Calculated properties

formula	symmetry	theory	result
cubic VCdK₂Cl₆	Fm3̄m	r2SCAN+U+rVV10	NN V–Cl separation 2.47 Å; NN Cd–Cl separation 2.58 Å; NN K–Cl separation 3.57 Å
cubic UMgRa₂O₆	Fm3̄m	r2SCAN	highest O NQR frequency 0.238 MHz